Computed values

When Ba5Bi3O (space group I4/mcm) is calculated with r2SCAN+rVV10, the elongation of the equilibrium shape is 1.07, the flatness of the equilibrium shape is 1, the share of the equilibrium shape on its main form of face is 27 %, the mean surface energy of the equilibrium shape is 0.58 J/m², the formation energy of a 5 nm particle is -1.412 eV per atom and the sphericity of the equilibrium shape is 0.95.
We ran r2SCAN+rVV10 on monoclinic SnTe₅(110) (space group P2/m) and found that its work function is 4.8 eV.
We ran r²SCAN on monoclinic SrLaCuTiO₆(001) (space group P2/c) and found that its surface energy is 1.2 J/m2.
We ran GGA-PBEsol on cubic Ti₂Co (space group Fd3̄m) and found that its shear modulus is 37 GPa and its Young's modulus is 102 GPa.
We ran r2SCAN+rVV10 on monoclinic LaBO₃ (space group C2/c) and found that its magnetic moment is 0.0 μB/atom.
We ran r²SCAN on orthorhombic Ba₄ZnO(100) (space group Cmcm) and found that its surface energy is 0.3 J/m2.
We ran r²SCAN on RbYO2 (space group R-3m) and found that its formation energy is -3.0 eV/atom.
When V_Mg⁰ in hexagonal Na₂MgPt₃ (space group P6₃/mmc) (Mg-rich growth conditions) is calculated with r²SCAN, the formation energy is 2.1 eV.
We ran r²SCAN on hexagonal AcCo₂Al₉ (space group P6/mmm) and found that its shear modulus is 63 GPa and its Young's modulus is 155 GPa.
When CaNi8Zn11Ge4 (space group Imm2) is calculated with HSE06, the calculated band gap is 0.0 eV.
We ran the study of adsorption in BEEF-vdW (on RPBE's structures) on the (010) surface of Au2As3 (space group C2/m) (slab: large) and found that its spread of the adsorption energy of COOH over BEEF-vdW's ensemble is 0.20 eV, its spread of the adsorption energy of HCOO over BEEF-vdW's ensemble is 0.25 eV and its spread of the adsorption energy of COOH less that of HCOO over BEEF-vdW's ensemble is 0.09 eV.
When Hg2TeSe (space group R3m) is calculated with r2SCAN+rVV10, the shear modulus is 12 GPa and the Young's modulus is 33 GPa.